α-quartz SiO2, B at the Si position neighboring the Cu interstitial, charge 0, C1 symmetry, local vibrational mode: the 4th highest of 4, in a phonon gap; r2SCAN (remark: may lie within the host's longitudinal optical band); KE(defect B)/KE(mode) 0.62; largest single-atom fractional contribution to the kinetic energy of the mode among 3 nearby silicon atoms 0.07; fractional contribution to the kinetic energy of the mode from one oxygen atom located 1.43 Å from the defect boron 0.04; fractional contribution of a nearby silicon atom to the kinetic energy of the mode (2nd highest of 3 such contributions) 0.04; fractional contribution to the kinetic energy of the mode from one oxygen atom located 1.54 Å from the defect boron 0.04; normalised kinetic energy distribution (KED) weight of the Si atom contributing 3rd most to the mode out of 3 nearby 0.03
monoclinic HfO2 (space group P21/c), N at the O position neighboring Si at the Hf position, charge -1, at a 4-fold site of O, C1 symmetry, local vibrational mode: the 2nd highest of 2; r2SCAN (remark: may lie within the host's longitudinal optical band); fractional contribution to the kinetic energy of the mode from one oxygen atom located 1.68 Å from the defect silicon 0.45; KE(defect N)/KE(mode) 0.30; KE(defect Si)/KE(mode) 0.10; fractional contribution to the kinetic energy of the mode from one oxygen atom located 1.66 Å from the defect silicon 0.08
4H-SiC, C on the Si site neighboring Ge at the Si position, 4H polytype, charge 0, Cs symmetry, local vibrational mode: the 2nd highest of 4, mainly a stretch of C-C, in a phonon gap; r2SCAN; modal kinetic energy fraction (one C at 1.66 Å from the defect C) 0.31; fraction of the mode's kinetic energy on one C atom 1.68 Å from the defect C (larger fraction of 2 such atoms) 0.12; fraction of the mode's kinetic energy on a C atom 1.68 Å from the defect C (smaller fraction of 2 such atoms) 0.12; KE(defect C)/KE(mode) 0.11; modal kinetic energy fraction (one C at 1.69 Å from the defect C) 0.08
wurtzite GaN, In at the Ga position neighboring the H interstitial, charge +1, Cs symmetry, local vibrational mode: the 2nd highest of 6, a bend or wag of H across its bond to N; r2SCAN; KE(defect H)/KE(mode) 0.95; inclination to the c axis of the motion of the hydrogen atom in the defect 19 °